r²SCANh run on Tl₂HgSnTe₄ (I4̄2m, tetragonal) finished: magnetic moment = 0.0 μB/atom
DFT (r2SCAN) run on Pt₁₅AgSi₈ (I4̄m2, tetragonal) finished: magnetic moment = 0.0 μB/atom
r²SCAN+rVV10 run on Sn₃As₄ (P4̄3m, cubic) finished: magnetic moment = 0.0 μB/atom
DFT (r2SCAN) run on Mg₈ZnIr₇F₄₈ (R3̄, rhombohedral) (remark: the magnetic order is undecided) finished: magnetic moment = 0.1 μB/atom
DFT (r2SCAN) run on CaBi₂Se₂F₄ (I4/mmm, tetragonal) finished: magnetic moment = 0.0 μB/atom
r²SCANh run on monoclinic ZrMo₂O₈ (C2/c, monoclinic) finished: magnetic moment = 0.0 μB/atom
hybrid DFT (HSE06) run on ordered SnSe₀.₇₅S₀.₂₅ (R3m, rhombohedral) finished: magnetic moment = 0.0 μB/atom
DFT (r2SCAN) run on Lu₂TiO₅ (Cmcm, orthorhombic) finished: magnetic moment = 0.0 μB/atom
DFT (r2SCAN) run on Mn₃Sn (Pm3̄m, cubic) finished: magnetic moment = 1.1 μB/atom
r²SCAN+rVV10 run on Ba₃OTe₂ (Pnma, orthorhombic) finished: magnetic moment = 0.0 μB/atom
DFT (r2SCAN) run on Al₂MoO₆ (P4₂/mnm, tetragonal) finished: magnetic moment = 0.0 μB/atom
DFT (r2SCAN) run on RhTa₁₁N₁₂ (C2, monoclinic) (remark: the magnetic order is undecided) finished: magnetic moment = 0.0 μB/atom
DFT (r2SCAN) run on Ba₈Sr₇Rh(O₂)₁₆ (P1, triclinic) (remark: the magnetic order is undecided) finished: magnetic moment = 0.0 μB/atom
HSEsol run on MnInAlSe₄ (I4̄, tetragonal) finished: magnetic moment = 0.0 μB/atom
r²SCAN+rVV10 run on Nb₃SeS₃ (P6₃/m, hexagonal) finished: magnetic moment = 0.0 μB/atom
DFT (r2SCAN) run on NbMoBe₄ (P3̄m1, trigonal) finished: magnetic moment = 0.0 μB/atom